First-principles data

Task: estimate the HSEsol result for Ag8In8AsTe7S7At [P1] (no spin).
Answer: E_f -0.39 eV atom⁻¹

Task: estimate the DD-RSH-CAM with spin-orbit coupling result for Cs2LiScCl6 [Fm-3m].
Answer: computed band-gap energy 7.61 eV

Q: What does r²SCAN give for NaSr2Ni4Al2Si2 [P4/mmm]?
A: The density is 4.07 g/cc, the decomposition energy (negative if stable) is 33 meV atom⁻¹, the atomisation energy per atom is 4.13 eV atom⁻¹ and the N(E_F) is 0.60 per eV per atom.

Task: estimate the r2SCAN+U result for AlWO4 (aluminum tungsten oxide) [C2/m].
Answer: bulk modulus B 265 GPa